DFT results

K5CoO4 in Pmn21 by PBE+U => largest spin moment on one atom 2.940 μB
tetragonal zirconium tantalum nitride ZrTaN<sub>2</sub> in P4/mmm by SevenNet-0 (machine-learned potential) => volume 11.6 Å³ per atom
tetragonal ordered Cs<sub>0.5</sub>Rb<sub>0.5</sub> in P4/mmm, biaxially strained by +2% in the (100) plane by GGA-PBE => density of states within about 0.2 eV of the Fermi level 0.993 states/eV per atom, mean Fermi velocity 4.625 10⁵ m/s, energy relative to the unstrained cell 1.450 meV/atom, mean in-plane stress, positive in tension 0.101 GPa
tetragonal GeInS<sub>4</sub>Sb in I-4m2, cell parameters taken from GeBiSbS<sub>4</sub> by GGA-PBEsol => mean distance to the nearest neighbour 2.631 Å, mean distance from the In site to its 6 nearest neighbours 2.685 Å
tetragonal ordered InP<sub>0.5</sub>Sb<sub>0.5</sub> in P4/mmm, cell parameters taken from In<sub>2</sub>AsSb by r²SCAN => computed band gap 0.00 eV
bismuth sulfide Bi<sub>2</sub>S<sub>3</sub>, ultrathin sheet, cell parameters taken from Bi<sub>2</sub>Se<sub>3</sub> by HSE => ionization potential 7.02 eV
rhombohedral strontium magnesium silicide Sr<sub>3</sub>MgSi<sub>8</sub> in R32 by r²SCAN => volume 22.3 Å³ per atom
orthorhombic Hf<sub>2</sub>O<sub>8</sub>SiZr in Pmm2, cell parameters taken from Hf<sub>2</sub>ZrTiO<sub>8</sub> by GGA-PBE => mean distance to the nearest neighbour 2.008 Å, mean distance from the Si site to its 4 nearest neighbours 1.950 Å
orthorhombic titanium niobium silicide TiNbSi<sub>2</sub> in Pmm2 by GGA-PBEsol => density 5.498 g/cm³, mean distance to the nearest neighbour 2.586 Å, lattice constant a 3.518 Å, lattice constant b 3.770 Å, lattice constant c 4.485 Å, mean distance from the Nb site to its 12 nearest neighbours 2.791 Å
monoclinic lead ruthenium oxide PbRu<sub>3</sub>O<sub>8</sub> in C2/m, uniaxial strain ∥ [001]: -2% by r²SCAN => density of states within about 0.4 eV of the Fermi level 0.546 states/eV per atom
SiGe in Pm by PET-OMAD-S (machine-learned potential) => formation energy 0.01 eV per atom
orthorhombic HfO<sub>4</sub>Si in Fmmm, biaxially strained by +1.2% in the (100) plane by LDA (remark: doubtful) => hole mass (harmonic mean over directions) 1.633 m_e
tetragonal ordered MgSn<sub>0.5</sub>Si<sub>0.5</sub>N<sub>2</sub> in I-4, uniaxial strain ∥ [001]: +1.6% by GGA-PBE (remark: without LO-TO splitting) => highest zone-center phonon frequency 747 cm⁻¹
monoclinic cadmium manganese telluride CdMnTe<sub>2</sub> in C2/m by GGA-PBE => density 6.642 g/cm³, mean distance to the nearest neighbour 2.905 Å, lattice constant a 7.312 Å, lattice constant b 4.154 Å, lattice constant c 7.349 Å, β of the conventional cell 108.8 °
rhombohedral ordered Sn<sub>0.6</sub>Ge<sub>0.4</sub> in R-3m by rVV10 => volume 25.9 Å³ per atom
HfMoN2 in P-3m1 by GGA-PBEsol (remark: doubtful) => density of states within about 0.2 eV of the Fermi level 0.259 states/eV per atom
hexagonal molybdenum aluminum carbide Mo<sub>3</sub>AlC<sub>2</sub> in P6<sub>3</sub>/mmc, biaxially strained by -2.4% in the (0001) plane by r²SCAN => density of states within about 0.4 eV of the Fermi level 0.749 states/eV per atom, mean in-plane stress, positive in tension -8.915 GPa
rhombohedral zirconium aluminum carbide Zr<sub>5</sub>Al<sub>2</sub>C<sub>3</sub> in R-3m by GGA-PBE => formation energy -0.77 eV per atom
orthorhombic lithium tantalum oxide LiTaO<sub>3</sub> in Cmcm by GGA-PBE => lowest optical phonon at the zone centre (negative if imaginary) 78.96 cm⁻¹, mean electronic relative permittivity 3.201, long-wavelength refractive index (mean over directions) 1.789 [experiment: LiTaO3 (R3c): electronic permittivity 4.527 (single crystal, along c, 300 K, polarized infrared reflectivity), refractive index 2.18]
orthorhombic strontium zirconium tin oxide Sr<sub>2</sub>ZrSnO<sub>6</sub> in Pmm2 by GGA-PBEsol => formation energy -2.85 eV per atom
tetragonal CN<sub>2</sub>Nb<sub>2</sub>Zr in I4/mmm by GGA-PBE => density of states within about 0.2 eV of the Fermi level 0.402 states/eV per atom
defect stannite Ga<sub>2</sub>S<sub>4</sub>Zn by GGA-PBEsol => static dielectric constant 9.5
monoclinic calcium iron manganese oxide CaFe<sub>2</sub>Mn<sub>2</sub>O<sub>8</sub> in C2/m by r²SCAN => net magnetic moment 0.00 μB per atom
monoclinic ordered Sn<sub>0.25</sub>Si<sub>0.25</sub>Ge<sub>0.5</sub> in Pm, biaxially strained by -1.5% in the (100) plane by GFN1-xTB (tight binding) => energy relative to the unstrained cell 4.218 meV/atom, mean in-plane stress, positive in tension -1.669 GPa